Computed values

hexagonal Lu5 S1 Sb3 (space group P6<sub>3</sub>/mcm); PET-OMAD-S (machine-learned potential) (remark: without LO-TO splitting); highest Γ-point phonon frequency: 340 cm^-1
monoclinic C<sub>6</sub>H<sub>3</sub>Br<sub>3</sub> (space group C2/c); M06-2X; calculated electronic band gap: 6.75 eV